{"formula": "AuBi2NiSn6", "sg": "C2, monoclinic", "case": "In incorporated on the Sn sublattice (InSn) (site 1 of 3), In doping level: 5.56%", "xc": "PBEsol", "density of states within about 0.4 eV of the Fermi level [states/eV per atom]": 0.443}
{"formula": "LiTi3S6", "sg": "P-3m1", "case": "Sn substituting for Ti (site 2 of 2), 1 in 9", "xc": "PBE+D3(BJ)", "remark": "doubtful", "density of states within about 0.4 eV of the Fermi level [states/eV per atom]": 0.352}
{"formula": "hcp Ag", "case": "neutral Ag vacancy (VAg), 36-atom simulation cell", "xc": "r2SCAN+rVV10", "remark": "doubtful: the k-mesh, or the interpolation on it, may be too coarse", "density of states within about 0.4 eV of the Fermi level [states/eV per atom]": 0.281}
{"formula": "MoN", "sg": "Amm2, orthorhombic", "case": "W incorporated on the Mo sublattice (WMo), (10-10)-oriented, in-plane biaxial strain of -3%, 1 of 16 sites doped", "xc": "PBEsol", "density of states within about 0.4 eV of the Fermi level [states/eV per atom]": 0.512}
{"formula": "Ge2HfSi2Ti", "sg": "F222, orthorhombic", "case": "Sc incorporated on the Ti sublattice (ScTi), Sc doping level: 25%", "xc": "PBEsol", "density of states within about 0.4 eV of the Fermi level [states/eV per atom]": 0.367}
{"formula": "HfN6Nb3Ta2", "sg": "Pm, monoclinic", "case": "neutral C in an interstitial position (C_i), 24-atom simulation cell", "xc": "LDA", "density of states within about 0.4 eV of the Fermi level [states/eV per atom]": 0.242}
{"formula": "GaPbTi6", "sg": "P-6m2, hexagonal", "case": "neutral Ga on the Ti site (GaTi) (site 1 of 2), 24-atom simulation cell", "xc": "PBE", "density of states within about 0.4 eV of the Fermi level [states/eV per atom]": 1.200}
{"formula": "Ge2Sn", "sg": "P3m1, trigonal", "case": "B incorporated on the Ge sublattice (BGe) (next to 4 Ge), sublattice concentration 1/16", "xc": "r2SCAN", "density of states within about 0.4 eV of the Fermi level [states/eV per atom]": 0.120}
{"formula": "AgBiBa6N2", "sg": "P-6m2", "xc": "WC", "remark": "doubtful", "density of states within about 0.4 eV of the Fermi level [states/eV per atom]": 0.532}
{"formula": "Al6NbW", "sg": "P4/mmm, tetragonal", "case": "neutral Nb on the Al site (NbAl) (next to 8 Al, 2 Nb and 2 W), 32-atom simulation cell", "xc": "MS2", "density of states within about 0.4 eV of the Fermi level [states/eV per atom]": 0.401}
{"formula": "C15 ZrV2", "sg": "Fd-3m", "xc": "AM05", "remark": "doubtful", "density of states within about 0.4 eV of the Fermi level [states/eV per atom]": 1.748}
{"formula": "MoN3W2", "sg": "P-6m2, hexagonal", "case": "neutral Mo vacancy (VMo), 24-atom supercell at +2% (0001) epitaxial strain", "xc": "r2SCAN+SOC", "density of states within about 0.4 eV of the Fermi level [states/eV per atom]": 0.438}
{"formula": "YC6", "sg": "P63/mmc", "case": "neutral Y vacancy, 42-atom cell", "xc": "PBEsol", "density of states within about 0.4 eV of the Fermi level [states/eV per atom]": 0.209}
{"formula": "Si2CGe", "sg": "R3m", "case": "B substituting for Si (3-fold site), 1 in 14", "xc": "revPBE", "density of states within about 0.4 eV of the Fermi level [states/eV per atom]": 0.209}
{"formula": "C15 Laves phase BaPd2", "sg": "Fd-3m", "xc": "LDA", "density of states within about 0.4 eV of the Fermi level [states/eV per atom]": 0.319}
{"formula": "HfNbS6Sn", "sg": "P3m1, trigonal", "xc": "PBE", "density of states within about 0.4 eV of the Fermi level [states/eV per atom]": 0.241}
{"formula": "CNNb2", "sg": "P-3m1, trigonal", "case": "neutral N vacancy (VN), 36-atom supercell at +2% (0001) epitaxial strain", "xc": "PBE", "density of states within about 0.4 eV of the Fermi level [states/eV per atom]": 0.427}
{"formula": "NbSe8TaW2", "sg": "Pmm2, orthorhombic", "xc": "PBE+D3(BJ)", "density of states within about 0.4 eV of the Fermi level [states/eV per atom]": 0.380}
{"formula": "Ba2FeNbO6", "sg": "Pmm2, orthorhombic", "xc": "PBE", "remark": "not the ground state", "density of states within about 0.4 eV of the Fermi level [states/eV per atom]": 0.201, "spin polarisation near the Fermi level [%]": -47.42, "largest spin moment on one atom [μB]": 3.454}
{"formula": "CNNbZr", "sg": "R3m, rhombohedral", "xc": "PBE", "density of states within about 0.4 eV of the Fermi level [states/eV per atom]": 0.326}
{"formula": "As2Ba3La", "sg": "C2/m, monoclinic", "case": "Pb incorporated on the As sublattice (PbAs), sublattice concentration 1/10", "xc": "PBEsol", "density of states within about 0.4 eV of the Fermi level [states/eV per atom]": 0.764}
{"formula": "CNTaTi", "sg": "R3m, rhombohedral", "case": "neutral C interstitial (C_i), 28-atom simulation cell", "xc": "PBEsol", "density of states within about 0.4 eV of the Fermi level [states/eV per atom]": 0.341}
{"formula": "Bi2Se", "sg": "P-3m1", "case": "neutral Bi vacancy (site 2 of 4), 36-atom cell", "xc": "revTPSS", "remark": "doubtful", "density of states within about 0.4 eV of the Fermi level [states/eV per atom]": 0.371}
{"formula": "Ge3Sn", "sg": "P63mc, hexagonal", "case": "neutral Ge vacancy (VGe) (next to 1 Ge and 3 Sn), 32-atom simulation cell", "xc": "PBEsol", "density of states within about 0.4 eV of the Fermi level [states/eV per atom]": 0.222}